Calculated properties

In-Ga-Zn oxide (amorphous, 4:2:3 metal atomic ratio), O atom (bonded to 2 In, 1 Ga and 1 Zn; 3.68 Å from the defect) at interstitial H (charge -1; as H on metal; nearest metals Zn at 1.6 Å, In at 1.9 Å, In at 2.4 Å, In at 3.1 Å and In at 3.2 Å) by DFT (r2SCAN) (remark: such values missed their lab check; a learned potential made the glass; usually not the lowest form at this charge; includes a lasting rearrangement of the glass) → ¹⁷O QCC (C_Q) -1.78 MHz, quadrupolar asymmetry parameter η_Q 0.74
clean Ir(111), C atom (in C4H13NSi2; bonded to 3 H and Si; one of 4 alike) of reacted SiMe3(NHSiMe3) (split into C4H13NSi2 (on Ir) and 2 × CH3 (on Ir)), surface coverage 0.98 nm⁻² by RPBE ΔSCF on r2SCAN+rVV10 geometries (remark: not checked against measurements; other products may be lower; a charge-transfer final state, so the main line may lie higher) → core-level C 1s binding-energy shift (relative to C bonded to 3 H and Si in gaseous SiMe3(NHSiMe3), after adding the adsorbate-free surface's work function) -0.15 eV